[PBEsol ΔSCF on r²SCAN+rVV10 geometries] C-type (bixbyite) Y2O3(111) without adsorbates, surface Y atom (bonded to 5 O, and to Br of the adsorbate; 0.9 Å below the adsorbate-free surface's top heavy atom; one of 3 alike) beside reacted HBr (split into Br (on Y) and H (on O)), surface coverage 0.52 nm⁻² (remark: its lab check passed, but had no case like this; other products may be lower; less sure for a transition metal in a compound): core-level Y 3d5/2 binding-energy shift (relative to the substrate's own line) = 0.26 eV